Simulation summary

Calculations on the F–Y complex (FO–YGe) in alpha-quartz germanium(IV) oxide (charge +1, spin 1/2, about C1 symmetry, nucleus: Ge with 4 O at 1.73 to 1.80 Å, 1.8 Å from the atom with the most spin) with r2SCAN on HSE06 geometries yield a quadrupole coupling eQVzz/h of ⁷³Ge of -17.8 MHz and a net spin on the atom (in its Voronoi cell) of -0.010 electrons.